Computed values

Formula, Space group, Case, Theory, Result
SnSbTe₃, R3̄, -, r2SCAN+rVV10, volume per atom 34.6 Å3/atom
Ga₅As₃Te₃, Pmm2, -, r2SCAN+rVV10, compression modulus 52 GPa
Sc4Te3S2, C2/m, (31-2) surface, r2SCAN, work function 3.58 eV
GeAsSe, Pnna, -, r2SCAN+D4, calculated minimum direct band gap 1.95 eV